Calculated properties

A neutral Be vacancy in AlInBeSe4 [#82] (periodic cell with 56 atoms) was studied in r²SCAN, where its calculated widest gap near the Fermi level equals 0.859 eV and its calculated gap between filled and empty levels equals 0.859 eV.